Calculated properties

Within PBEsol, the Pt5NiGe4(010) surface [No. 38] (t_film = 3.5 Å) (remark: doubtful: the gap is so narrow that the bands may be crossed or inverted) is found to have a calculated E_gap of 0.1 eV.
Sc4SnGeN [No. 63] was studied in PET-MAD-S 1.6 (machine-learned potential), where its volume equals 19 Å³/atom.
The (11-20) surface of Ca2Zn2SiGe [P-6m2] (6.3 Å film) was studied in r²SCAN, where its average nearest-neighbor distance ⟨dNN⟩ equals 2.601 Å, its film thickness (nucleus to nucleus) equals 4.670 Å and its minimum distance between any two atoms equals 2.332 Å.
Within PBEsol, the Ti3MoC4(010) surface [No. 12] (t_film = 4.6 Å) is found to have a density of states N(E) averaged over approximately EF ± 0.2 eV of 0.538 states/eV per atom.
Within r²SCAN+D3(BJ), a Mg dopant on a Ge site in orthorhombic perovskite ZnGeO3 (1/8 substitution) (remark: doubtful: it includes the strain energy of another functional's geometry) is found to have a ΔE_sub of 1.4 eV.
Within r²SCAN, the Pd6Ge2As(10-10) surface [No. 189] (t_film = 5.9 Å) is found to have a calculated E_gap of 0.0 eV.
A Pb dopant on a Sc site (site 1 of 2) in Sc2Se3 [No. 15] (1/12 substitution) was studied in r²SCAN, where its unit-cell parameter a equals 6.877 Å, its b equals 11.50 Å, its c lattice constant equals 6.694 Å, its ⟨d⟩ from the doped site to its 6 NNs equals 2.891 Å and its per-atom volume change ΔV/V0 equals 2.850 %.
the HfNb2TiO8(010) surface [No. 35] (t_film = 10.1 Å) was studied in r²SCAN, where its conduction band minimum below the vacuum level equals 3.9 eV.
Within PBEsol, the Ga2Al2PSb3(010) surface [No. 8] (t_film = 6.3 Å) is found to have an ionization potential of 4.9 eV.
the wolframite InTaO4(001) surface [No. 13] (t_film = 10.3 Å) was studied in PBEsol, where its surface energy σ equals 1.4 J m-2.
the ordered In0.5Ga0.5S(001) surface [No. 15] (t_film = 11.9 Å) was studied in r²SCAN, where its ionization potential equals 5.1 eV.
Within HSE06, the SrGeN2(001) surface [No. 14] (t_film = 10.5 Å) is found to have an ionization potential of 3.8 eV.
Within mBEEF, NdRhSi3 [No. 107] is found to have a density of states N(E) averaged over approximately EF ± 0.2 eV of 0.487 states/eV per atom, a near-EF spin polarization of 39.96 % and a largest atomic spin magnetic moment of 2.899 μ_B.
Within HSE06, MgHg2Te3 [No. 156] is found to have a calculated widest band gap in the vicinity of the Fermi level of 0.518 eV and a calculated E_LUMO − E_HOMO of 0.518 eV.
A neutral W interstitial in NbWIrO9 [No. 143] (simulation box of 36 atoms) was studied in GAM, where its density of states N(E) averaged over approximately EF ± 0.4 eV equals 0.399 states/eV per atom.
Within MS-B86bl, a free-standing 2D crystal of SnPt3S2Se6 [No. 6] (1L) (remark: doubtful) is found to have an ionization potential of 5.5 eV.
Within r²SCAN+D3(BJ)-ATM, the AgCu9(110) surface [No. 123] (t_film = 7.3 Å) is found to have a density of states N(E) averaged over approximately EF ± 0.2 eV of 0.329 states/eV per atom.
A Sc dopant on a Zr site (site 2 of 4) in Zr4V3N7 [No. 160] (8.33% Sc doping) was studied in LDA (remark: doubtful: the cells may differ in a second way, such as a distortion that only some of them made, so their differences needn't come from the stated change), where its density of states N(E) averaged over approximately EF ± 0.4 eV equals 0.548 states/eV per atom.
Within r²SCAN, a neutral vacant In site in In4GaNAs4 [No. 82] (simulation box of 30 atoms) is found to have a largest displacement of a host atom of 0.351 Å.
In experiments on Ag0.5Au0.5 (alloy, Fm-3m), the formation enthalpy is -0.95 kcal/mol (solid solution). Within rev-vdW-DF2, AuAg [No. 51] (remark: doubtful: it includes the strain energy of another functional's geometry) is found to have an E_f of -0.1 eV per atom.
A free-standing 2D crystal of TaW2S3Se3 [No. 8] (1L) was studied in r²SCAN+D3(BJ), where its E_f equals -0.8 eV per atom.
Ag5F6 [No. 12] was studied in LDA, where its density of states N(E) averaged over approximately EF ± 0.4 eV equals 0.486 states/eV per atom.
Within r²SCAN, a Ta dopant on an In site in thortveitite-type In2Ge2O7 (16.7% Ta doping) is found to have a ⟨d⟩ from the doped site to its 6 NNs of 1.998 Å and a per-atom volume change ΔV/V0 of 1.871 %.
A neutral vacant Sn site (site 2 of 2) in CaSn3Se4 [No. 65] (32-atom supercell, elemental reference states) was studied in PBEsol, where its defect formation energy equals 1.1 eV.